Relaxed structures from a DFT study of a free-standing 1.07 nm thick (100) film of Cu (Fm-3m); 6 atomic layers, with 7.8 Cl atoms/nm² adsorbed in an ordered layer on the top face

They can include metastable forms, forms that only their symmetry keeps from distorting, and reference structures, such as a clean host or a free molecule. Many lattices were held, and may come from another functional.

A film (1 Cl and 12 Cu atoms), relaxed in PBEsol:
13
Lattice="2.5284 2.5284 0 -2.5284 2.5284 0 0 0 23.9" pbc="T T F"
Cu -1.191 1.265 7.546
Cu -1.191 3.793 7.545
Cu -2.449 2.53 9.274
Cu 0.079 2.527 9.274
Cu -1.175 1.265 11.071
Cu -1.177 3.793 11.059
Cu -2.431 2.529 12.845
Cu 0.097 2.528 12.845
Cu -1.159 1.265 14.635
Cu -1.16 3.793 14.632
Cu -2.419 2.528 16.417
Cu 0.109 2.529 16.417
Cl -1.147 1.264 18.035

A film (1 Cl and 12 Cu atoms), relaxed in r2SCAN:
13
Lattice="2.5284 2.5284 0 -2.5284 2.5284 0 0 0 23.9" pbc="T T F"
Cu 1.244 1.265 7.486
Cu 1.244 3.793 7.486
Cu -0.021 2.529 9.228
Cu 2.508 2.529 9.228
Cu 1.244 1.265 11.034
Cu 1.244 3.793 11.025
Cu -0.021 2.529 12.82
Cu 2.508 2.529 12.82
Cu 1.244 1.265 14.624
Cu 1.244 3.793 14.622
Cu -0.021 2.529 16.421
Cu 2.508 2.529 16.421
Cl 1.244 1.265 18.075
